Simulation summary

the (0 0 1) rock salt YSb surface (Fm-3m) (15.5 Å film) was studied in DFT (PBE), where its WF equals 4.13 eV.

The (100) surface of Ag2NiSn (Pmn21) (9.1 Å film) was studied in DFT (PBEsol), where its WF equals 4.60 eV.

the (11-20) AuAgSSe surface (R3m) (8.0 Å film) was studied in rSCAN, where its WF equals 5.97 eV.

the (0001) hcp Pb surface (P63/mmc) (14.6 Å film) was studied in DFT (PBE), where its WF equals 3.81 eV. Experimentally, Pb (Fm-3m) has a work function of 4.14 eV (photoelectric).

Within DFT (PBE), the (100) surface of T′-La2CuO4 (I4/mmm) (10.0 Å film) is found to have a WF of 4.25 eV.

the (11-20) Al3AuCo surface (P3m1) (8.2 Å film) was studied in DFT (PBE), where its WF equals 4.63 eV.

Within r2SCAN+D3(BJ), a 2D slab of Cd2PCl (P3m1) (3 layers) (remark: doubtful) is found to have a WF of 4.49 eV.

the (0001) dhcp Al surface (4.7 Å film) was studied in DFT (PBE), where its WF equals 4.24 eV. When Al (Fm-3m) is measured, the work function is 4.25 eV (clean surface in vacuum).

the (1 0 0) Co3PtPd2O6 surface (C2/m) (4.9 Å film) was studied in DFT (r2SCAN), where its WF equals 4.95 eV.

Within DFT (PBEsol), the (0 1 0) ReSb4 surface (P-1) (19.4 Å film) is found to have a WF of 4.52 eV.

the (1 1 0) Au2MnBa surface (P4/mmm) (9.7 Å film) was studied in RPBE, where its WF equals 2.42 eV.

the (1 0 0) orthorhombic OsB2 surface (Pmmn) (8.6 Å film) was studied in r2SCAN+rVV10, where its WF equals 5.18 eV.

Within DFT (r2SCAN), a sheet of ZrTi2SnTe8 (P2/m) (3 layers) is found to have a WF of 5.10 eV.

Within DFT (PBEsol), the (11-20) CSi3 surface (R3m) (5.1 Å film) is found to have a WF of 5.09 eV.

A thin film exposing the (110) face of CuPtHf2 (about 9 Å thick, with Mn for the outermost Cu) was studied in DFT (PBEsol), where its WF equals 3.66 eV.

the (1 0 0) MoNb surface (Cmmm) (11.3 Å film) was studied in DFT (PBE), where its WF equals 3.76 eV.